TaNiTe$_5$ [#63]; r2SCAN+rVV10; elastic constant C$_{44}$: 4.2 GPa; elastic constant C$_{55}$: 40.6 GPa; elastic constant C$_{66}$: 11.6 GPa
Sc$_4$Ni$_3$Rh [#47]; r²SCAN; Sc 3d projected DOS at the Fermi level (states/eV per Sc atom): 0.48; Ni 3d projected DOS at the Fermi level (states/eV per Ni atom): 0.49; Rh 4d projected DOS at the Fermi level (states/eV per Rh atom): 0.25
Au$_4$Zn$_8$Ga [#25]; r²SCAN; density of states at the Fermi energy including spin-orbit interaction: 0.27 per eV per atom
C$_{23}$H$_{27}$N$_3$O$_3$S [#1]; r2SCAN+rVV10; electron effective mass: 1.30 mₑ
ordered Hg$_{0.5}$Cd$_{0.5}$S [#122]; r2SCAN+rVV10; Pugh's ductility index (B/G): 4.29; longitudinal sound velocity: 3.64 km s⁻¹; shear-wave speed c$_s$: 1.53 km s⁻¹; average speed of sound: 1.73 km s⁻¹; θ$_{Debye}$: 176 K; lower limit of lattice thermal conductivity: 0.43 W/(m·K)
Ba$_3$SnS$_5$ [#140]; r2SCAN+rVV10; calculated E$_g$^dir: 2.09 eV; calculated SOC-corrected band gap: 2.10 eV
Mg$_7$Sb [#225]; r²SCAN; reflectivity at 450 nm: 81 %; reflectivity at 550 nm: 79 %; reflectivity at 633 nm: 72 %; reflectivity at 650 nm: 71 %
ordered K$_{0.5}$Li$_{0.5}$CuCl$_2$ [#23]; r2SCAN+rVV10; electron DOS mass m$_{de}$: 0.65 mₑ; CB effective density of states at room temperature: 1.3e+19 cm^-3; energy separation to the next conduction band: 1.10 eV; effective hole mass: 1.2 mₑ; hole DOS effective mass: 1.2 mₑ; valence band effective density of states N$_v$ at room temperature: 3.3e+19 cm^-3
VZn [P4/mmm]; r²SCAN; shortest V–V bond length: 2.60 angstrom; shortest Zn–Zn bond length: 2.60 angstrom
Zr$_6$CuIn$_2$ [#189]; r²SCAN; small-sphere absorption in water over the 400–700 nm range: 17 μm²/μm³; small-sphere absorption in water over the 700–1350 nm range: 5.2 μm²/μm³
LaBiO$_3$ [#161]; r²SCAN; energy separation between the two highest valence bands: 0.00 eV
ordered CoGa$_{0.2}$Al$_{0.8}$ [#123]; r²SCAN (remark: metallic, and in good metals electrons carry most of the heat); Pugh's ductility index (B/G): 1.37; longitudinal sound velocity: 7.13 km s⁻¹; shear-wave speed c$_s$: 4.34 km s⁻¹; average speed of sound: 4.79 km s⁻¹; θ$_{Debye}$: 633 K; lower limit of lattice thermal conductivity: 1.7 W/(m·K)
silver(I) sulfite (Ag$_2$SO$_3$) [#14]; r²SCAN; electron effective mass: 1.90 mₑ
ordered MoTe$_{1.5}$S$_{0.5}$ [#156]; r2SCAN+rVV10; volume: 24 A^3/atom
Zr$_2$FeH$_5$ [#130]; r²SCAN; fractional change in magnetic moment per fractional change in volume: 2.00; K: 137 GPa
CsRb$_2$Au$_3$ [#123]; HSE; calculated electronic band gap: 0.6 eV
Sc$_2$MnGeSi [#12]; r²SCAN; formation energy per atom: -0.8 eV per atom
Ba4Ru3TaO12 [R-3m]; r²SCAN; volume: 14 A^3/atom
K2Tl2SnBr6 [C2/m]; r2SCAN+rVV10; electric field gradient V$_{zz}$ at K: 0.60 ×10²¹ V/m²; electric field gradient asymmetry η at the potassium nucleus: 0.70; magnitude of the K quadrupole coupling constant: 0.879 MHz; highest ν$_{NQR}$(K): 0.474 MHz; electric field gradient V$_{zz}$ at Tl: -1.79 ×10²¹ V/m²; electric field gradient asymmetry η at the thallium nucleus: 0.63
In$_4$P$_6$N$_{12}$S [#8]; r²SCAN; electron effective mass: 1.40 mₑ
cubic perovskite CsHgF$_3$ [#221]; r²SCAN; Pugh's ductility index (B/G): 3.17; longitudinal sound velocity: 3.57 km s⁻¹; shear-wave speed c$_s$: 1.68 km s⁻¹; average speed of sound: 1.89 km s⁻¹; θ$_{Debye}$: 210 K; lower limit of lattice thermal conductivity: 0.54 W/(m·K)
CuAu4Zn5 [P4/mmm]; r²SCAN; density of states at the Fermi energy including spin-orbit interaction: 0.23 per eV per atom
Ba$_4$AgBi$_3$O$_{12}$ [#229]; HSE; calculated SOC-corrected band gap: 0.00 eV
Rb2(OH)I [P21/m]; r2SCAN+rVV10; effective electron mass at 10° to the [10$\bar{1}$] direction: 0.36 mₑ; effective electron mass at 4° to the [101] direction: 0.37 mₑ; m$_e$* along b: 0.40 mₑ